At the DFT-HSE06 level, rhombohedral Pb1 S2 Sn1 (R3m, #160) shows a calculated least direct gap of 0.48 eV.
According to DFT-r2SCAN, orthorhombic Al5 La2 Pd4 (Fmmm, #69) has a volume of 19 Å³ per atom.
According to DFT-HSE06, orthorhombic Cs3 O4 V1 (Pnma, #62) has a calculated band gap of 5.4 eV.
According to r2SCAN+rVV10 with independent particles and HSE06's gap, at 589 nm, trigonal Ba5 O15 Sn6 (P-3m1, #164) has a birefringence at 589 nm, if that lies below the direct gap of 0.025 and a refractive index at 589 nm, if that lies below the direct gap of 2.16.
According to DFT-PBEsol, cubic Ru4 Sc3 Sn1 (Im-3m, #229) has a volume of 16 Å³ per atom.
According to DFT-r2SCAN, the (102) surface of tetragonal As4 Mg1 Si2 Zn1 (I-4, #82) has a surface energy of 0.8 J/m².
According to DFT-HSE06, rhombohedral Bi2 Sn1 Te4 (R-3m, #166) has a calculated least direct gap of 0.80 eV.
At the DFT-HSE06 level, rhombohedral In1 La1 N2 (R-3m, #166) shows a calculated band gap of 1.9 eV.